formula	space group	functional	result
C8H10Cl2N6Zn	C2/c	r²SCAN+rVV10	minimum nitrogen–hydrogen bond distance d$_{min}$ 1.01 Å; minimum carbon–hydrogen bond distance d$_{min}$ 1.08 Å; minimum carbon–nitrogen bond distance d$_{min}$ 1.32 Å; minimum zinc–nitrogen bond distance d$_{min}$ 2.02 Å; minimum zinc–chlorine bond distance d$_{min}$ 2.24 Å
thallium cadmium tin sulfide Tl$_{2}$CdSnS$_{4}$	I$\bar{4}$2m	r²SCAN+rVV10	minimum tin–sulfur bond distance d$_{min}$ 2.42 Å; minimum cadmium–sulfur bond distance d$_{min}$ 2.59 Å; minimum thallium–sulfur bond distance d$_{min}$ 3.28 Å
intermetallic TaMnFeIr	F$\bar{4}$3m	r2SCAN meta-GGA	minimum manganese–iron bond distance d$_{min}$ 2.64 Å; minimum manganese–iridium bond distance d$_{min}$ 2.64 Å; minimum tantalum–iron bond distance d$_{min}$ 2.64 Å
cesium lutetium scandium sulfide Cs$_{2}$LuScS$_{4}$	P$\bar{3}$m1	r²SCAN+rVV10	minimum scandium–sulfur bond distance d$_{min}$ 2.64 Å; minimum lutetium–sulfur bond distance d$_{min}$ 2.69 Å; minimum cesium–sulfur bond distance d$_{min}$ 3.41 Å
Na$_{2}$UGeSe$_{4}$	P2/m	r²SCAN+rVV10	minimum uranium–selenium bond distance d$_{min}$ 2.79 Å; minimum germanium–selenium bond distance d$_{min}$ 2.82 Å; minimum sodium–selenium bond distance d$_{min}$ 2.99 Å
lanthanum palladium tin phosphide La$_{2}$Pd$_{2}$SnP	P$\bar{6}$m2	r2SCAN meta-GGA	minimum palladium–phosphorus bond distance d$_{min}$ 2.56 Å; minimum palladium–tin bond distance d$_{min}$ 2.56 Å; minimum lanthanum–palladium bond distance d$_{min}$ 3.20 Å
NaOs$_{2}$O$_{2}$Br$_{6}$	Immm	r²SCAN+rVV10	minimum osmium–oxygen bond distance d$_{min}$ 1.84 Å; minimum osmium–bromine bond distance d$_{min}$ 2.49 Å; minimum sodium–bromine bond distance d$_{min}$ 3.11 Å
fluorite plutonia	-	r²SCAN+U	minimum plutonium–oxygen bond distance d$_{min}$ 2.34 Å
intermetallic Zr$_{5}$Co$_{4}$	C2/m	r2SCAN meta-GGA	shortest Co–Co distance 2.35 Å; minimum zirconium–cobalt bond distance d$_{min}$ 2.50 Å
BaAsSe$_{3}$	P2$_{1}$/c	r²SCAN+rVV10	minimum arsenic–selenium bond distance d$_{min}$ 2.30 Å; minimum barium–selenium bond distance d$_{min}$ 3.34 Å
intermetallic VNi$_{9}$Ga$_{2}$	P4/mmm	r2SCAN meta-GGA	shortest Ni–Ni distance 2.46 Å; minimum vanadium–nickel bond distance d$_{min}$ 2.46 Å; minimum nickel–gallium bond distance d$_{min}$ 2.48 Å
IrTe$_{2}$S$_{6}$	C2/m	r²SCAN+rVV10	minimum iridium–sulfur bond distance d$_{min}$ 2.34 Å; minimum tellurium–sulfur bond distance d$_{min}$ 2.52 Å
intermetallic Mg$_{2}$Ag$_{5}$Ga$_{4}$	P$\bar{1}$	r2SCAN meta-GGA	shortest Ga–Ga distance 2.57 Å; minimum silver–gallium bond distance d$_{min}$ 2.59 Å; minimum magnesium–silver bond distance d$_{min}$ 2.78 Å
intermetallic V$_{3}$Fe$_{2}$Ru$_{2}$	R$\bar{3}$m	r2SCAN meta-GGA	shortest V–V distance 2.52 Å; minimum vanadium–iron bond distance d$_{min}$ 2.54 Å; minimum vanadium–ruthenium bond distance d$_{min}$ 2.55 Å
intermetallic Y$_{4}$Pd$_{3}$Pt	Pm	r2SCAN meta-GGA	minimum yttrium–palladium bond distance d$_{min}$ 2.87 Å; shortest Pd–Pd distance 2.88 Å; minimum yttrium–platinum bond distance d$_{min}$ 2.89 Å
lithium lanthanum cerium selenide Li$_{2}$LaCeSe$_{4}$	P2/m	r²SCAN+rVV10	minimum lithium–selenium bond distance d$_{min}$ 2.89 Å; minimum cerium–selenium bond distance d$_{min}$ 2.97 Å; minimum lanthanum–selenium bond distance d$_{min}$ 2.99 Å
lanthanum cobalt germanide LaCo$_{4}$Ge$_{2}$	P4$_{2}$/mnm	r2SCAN meta-GGA	minimum cobalt–germanium bond distance d$_{min}$ 2.48 Å; minimum lanthanum–germanium bond distance d$_{min}$ 3.02 Å
CdSnSbP	Cc	r²SCAN+rVV10	minimum tin–phosphorus bond distance d$_{min}$ 2.54 Å; minimum cadmium–phosphorus bond distance d$_{min}$ 2.56 Å; minimum tin–antimony bond distance d$_{min}$ 2.80 Å
chromium cobalt arsenide CrCoAs$_{2}$	P$\bar{3}$m1	r2SCAN meta-GGA	minimum cobalt–arsenic bond distance d$_{min}$ 2.41 Å; minimum chromium–arsenic bond distance d$_{min}$ 2.56 Å
rubidium actinium neptunium oxide Rb$_{4}$AcNp$_{3}$O$_{12}$	C2/m	r²SCAN+U	minimum neptunium–oxygen bond distance d$_{min}$ 1.94 Å; minimum actinium–oxygen bond distance d$_{min}$ 2.43 Å; minimum rubidium–oxygen bond distance d$_{min}$ 3.11 Å
intermetallic Mg$_{2}$Au$_{3}$Al$_{2}$	C2/m	r2SCAN meta-GGA	minimum gold–aluminum bond distance d$_{min}$ 2.50 Å; minimum magnesium–gold bond distance d$_{min}$ 2.79 Å
C$_{2}$H$_{6}$MnO$_{6}$	P2$_{1}$/c	r²SCAN+U+rVV10	minimum hydrogen–oxygen bond distance d$_{min}$ 0.98 Å; minimum hydrogen–carbon bond distance d$_{min}$ 1.10 Å; minimum carbon–oxygen bond distance d$_{min}$ 1.26 Å; minimum manganese–oxygen bond distance d$_{min}$ 2.15 Å
C$_{10}$H$_{12}$Cl$_{4}$MnN$_{2}$	P$\bar{1}$	r²SCAN+rVV10	minimum nitrogen–hydrogen bond distance d$_{min}$ 1.03 Å; minimum hydrogen–carbon bond distance d$_{min}$ 1.08 Å; minimum manganese–chlorine bond distance d$_{min}$ 2.34 Å
hafnium iron aluminum boride Hf$_{2}$Fe$_{5}$AlB$_{2}$	P4/mbm	r2SCAN meta-GGA	minimum iron–boron bond distance d$_{min}$ 2.12 Å; minimum hafnium–boron bond distance d$_{min}$ 2.49 Å; minimum iron–aluminum bond distance d$_{min}$ 2.54 Å